HSE06 predicts that a (110)-oriented surface of ReO3-type scandium(III) fluoride (terminated by half a plane of F, with ScF beneath, from the bulk band edges) has an IP of 13.1 eV.
r²SCAN gives Mg<sub>2</sub>Si<sub>5</sub>N<sub>8</sub> (space group Cc) an average volume per atom of 11 Å3/atom.